First-principles data

A neutral sulfur vacancy (V_S) (site 2 of 5) in Hf2Zr2TaS10 (P-3m1) (45-atom supercell, elemental reference states) was studied in HSE06+D3(BJ) (remark: doubtful: it includes the strain energy of another functional's geometry), where its defect formation enthalpy ΔH_f equals 2.84 eV. Within HSEsol, Sc3Pd2NiSn3 (P31m) is found to have an electronic density of states near the Fermi level (within about 0.4 eV) of 0.249 states/eV per atom.